Y₂ZrZn₆ (P6/mmm) was studied in r2SCAN, where its permittivity at 633 nm (ε1) equals -5.6 and its permittivity at 633 nm (ε2) equals 14. Mg₂Au₄AlSn (R-3m) was studied in r2SCAN, where its permittivity at 633 nm (ε1) equals -26 and its permittivity at 633 nm (ε2) equals 23. Ca2Rh4GaSn3 (P-4m2) was studied in r2SCAN, where its permittivity at 633 nm (ε1) equals -7.4 and its permittivity at 633 nm (ε2) equals 14. Within r2SCAN, BaMg₂Al (Cmcm) is found to have a permittivity at 633 nm (ε1) of -5.7 and a permittivity at 633 nm (ε2) of 23. Within r2SCAN, Ba₂Mg₁₅Zn₂ (R-3m) is found to have a permittivity at 633 nm (ε1) of -22 and a permittivity at 633 nm (ε2) of 18. Within r2SCAN, MnFe2Co (I4/mmm) is found to have a permittivity at 633 nm (ε1) of 5.2 and a permittivity at 633 nm (ε2) of 31. Ba₃Ag₂Ga₉ (Immm) was studied in r2SCAN, where its permittivity at 633 nm (ε1) equals -2.6 and its permittivity at 633 nm (ε2) equals 27. Within r2SCAN, Mg₃PtGa₃Si₂ (P-62m) is found to have a permittivity at 633 nm (ε1) of 12 and a permittivity at 633 nm (ε2) of 36. Ba₄Sc₃UO₁₂ (Im-3m) was studied in r2SCAN, where its permittivity at 633 nm (ε1) equals 4.0 and its permittivity at 633 nm (ε2) equals 0.46. CaMg6Ga (Amm2) was studied in r2SCAN, where its permittivity at 633 nm (ε1) equals -26 and its permittivity at 633 nm (ε2) equals 14. WPt9Cu2 (P4/mmm) was studied in r2SCAN, where its permittivity at 633 nm (ε1) equals -17 and its permittivity at 633 nm (ε2) equals 34. ZrMn4P2 (P42/mnm) was studied in r2SCAN, where its permittivity at 633 nm (ε1) equals 2.6 and its permittivity at 633 nm (ε2) equals 24. Within r2SCAN, Ba₄CaAl₅Sn (P-6m2) is found to have a permittivity at 633 nm (ε1) of 1.0 and a permittivity at 633 nm (ε2) of 21. Within r2SCAN, MgCoRhSi (F-43m) is found to have a permittivity at 633 nm (ε1) of -0.50 and a permittivity at 633 nm (ε2) of 18. Within r2SCAN, Ru₅Al₄Si (P4/mmm) is found to have a permittivity at 633 nm (ε1) of -1.0 and a permittivity at 633 nm (ε2) of 3.5. Sr₂Pd₃AlSi₄ (P-4m2) was studied in r2SCAN, where its permittivity at 633 nm (ε1) equals -6.1 and its permittivity at 633 nm (ε2) equals 10. ScRh₄Sn₆ (I-42m) was studied in r2SCAN, where its permittivity at 633 nm (ε1) equals 14 and its permittivity at 633 nm (ε2) equals 18. Ca₂MgPd₃ (R-3m) was studied in r2SCAN, where its permittivity at 633 nm (ε1) equals -9.2 and its permittivity at 633 nm (ε2) equals 11. Sc₉Ni₅Ge₈ (Immm) was studied in r2SCAN, where its permittivity at 633 nm (ε1) equals 1.4 and its permittivity at 633 nm (ε2) equals 17. Fe3Pd2 (P4/mmm) was studied in r2SCAN, where its permittivity at 633 nm (ε1) equals -7.3 and its permittivity at 633 nm (ε2) equals 20. Within r2SCAN, Zr₂CoAu (P4/mmm) is found to have a permittivity at 633 nm (ε1) of -0.94 and a permittivity at 633 nm (ε2) of 14. Within r2SCAN, CeCr2Al20 (Fd-3m) is found to have a permittivity at 633 nm (ε1) of -16 and a permittivity at 633 nm (ε2) of 31. YRh₂Al (Fm-3m) was studied in r2SCAN, where its permittivity at 633 nm (ε1) equals -3.8 and its permittivity at 633 nm (ε2) equals 7.7. Within r2SCAN, Ti₃TaC₂ (R-3m) is found to have a permittivity at 633 nm (ε1) of 0.15 and a permittivity at 633 nm (ε2) of 18. Ag5Au2Ga2 (C2/m) was studied in r2SCAN, where its permittivity at 633 nm (ε1) equals -17 and its permittivity at 633 nm (ε2) equals 11. Ca2Ir3ZnGe4 (P-4m2) was studied in r2SCAN, where its permittivity at 633 nm (ε1) equals -10 and its permittivity at 633 nm (ε2) equals 9.5. Bi₂AsSe (R-3m) was studied in r²SCAN+rVV10, where its permittivity at 633 nm (ε1) equals -38 and its permittivity at 633 nm (ε2) equals 38. Mg₂Cu₉In (R-3m) was studied in r2SCAN, where its permittivity at 633 nm (ε1) equals -14 and its permittivity at 633 nm (ε2) equals 8.2. Within r²SCAN+rVV10, BaCaPd (Pmma) is found to have a permittivity at 633 nm (ε1) of -3.5 and a permittivity at 633 nm (ε2) of 9.8. Within r2SCAN, Pd₄Au₃In (I4/mmm) is found to have a permittivity at 633 nm (ε1) of -8.5 and a permittivity at 633 nm (ε2) of 18. La₂Tc₂Br (P6₃/mmc) was studied in r²SCAN+rVV10, where its permittivity at 633 nm (ε1) equals 4.3 and its permittivity at 633 nm (ε2) equals 14. Within r2SCAN, GdPaRu₂ (P4/mmm) is found to have a permittivity at 633 nm (ε1) of 5.8 and a permittivity at 633 nm (ε2) of 22.